Simulation summary

With GGA-PBE, we obtain for Fe2S3 (R-3c) (+1.6% biaxial strain in the (0001) plane, other dimensions held) (remark: doubtful) a density of electronic states g(E) within roughly 0.2 eV on either side of the Fermi level of 0.385 states/eV per atom and a strain energy of 7.012 meV/atom.

Calculations on AuPdNi2 (I-4m2, no. 119) with DFT-LDA yield a density of electronic states g(E) within roughly 0.2 eV on either side of the Fermi level of 1.624 states/eV per atom, a ⟨vF⟩ of 2.176 10⁵ m/s, a near-EF spin polarization of -75.50 % and a maximum site-projected spin moment of 0.610 Bohr magnetons.

With GGA-PBEsol, we obtain for ordered Zn0.5Cd0.5S0.5Se0.5 (R3m, no. 160) (remark: without LO-TO splitting) a top zone-centre optical mode of 299 cm-1.

Calculations on Nb6GaPb (Pm-3, no. 200) with MACE-MPA-0 (machine-learned potential) yield a longitudinal wave velocity of the polycrystalline aggregate of 4.752 km s⁻¹, a transverse wave speed cT in a polycrystalline solid of 2.573 km s⁻¹ and a Debye temperature (elastic) of 323.6 K.